First-principles data

formula	system	theory	remark	average length of the bonds undergoing the stretching vibration [angstrom]
a-SiO₂ surface at a coverage of 4.1 OH/nm²	band of the O-H stretch of hydrogen-bonded OH bonded to Si (the higher in wavenumber of 2 such; 2 modes per cell) at the reacting site after the step O-H* + SiMe3Cl → O-SiMe3* + HCl, 1.5 nm² surface cell	rev-vdW-DF2	one small patch, and a learned potential made the glass; the product may have lower forms	0.985
clean Si(001)-(2×1) surface	band of the Si-H stretch of SiH bonded to C and two Si (one mode per cell) at the reacting site after the step SiH2Cl2(g) → SiHCl2* + H* (at the two atoms of one dimer (bare Si and bare C)), 2.4 nm² surface cell	rev-vdW-DF2	the product may have lower forms	1.504